silanol-terminated SiO2(101) in the α-cristobalite structure, α_OH = 4.9 OH/nm² (single silanols only), reaction O-Co(EtCp)* + H2O → O-Co(OH)* + EtCpH (co-reactant's ligand exchange; following O-H* + Co(EtCp)2 → O-Co(EtCp)* + EtCpH; the grafted Co is bonded to one O and one OH of the surface), 1.63 nm² supercell
functional: RPBE//r²SCAN+rVV10
remark: r2SCAN+rVV10 missed its lab check on barriers; a spin crossing wasn't calculated
E_TS relative to separated reactants: 0.52 eV
reverse activation energy from the adsorbed products: 0.68 eV